Computed values

- monoclinic hafnium dioxide (P2₁/c, #14), N at the O position adjacent to an O vacancy, on the O site with 4 Hf neighbours at a mean 2.20 Å and the O site with 4 Hf neighbours at a mean 2.20 Å, net spin 1 μB at charge 0 and 0 μB at charge -1, in a metastable form at charge 0: r2SCAN (remark: the host also self-traps holes; such values missed their lab check) photoluminescence linewidth at 0 K for recombination of a valence-band hole with the defect in charge state -1 0.47 eV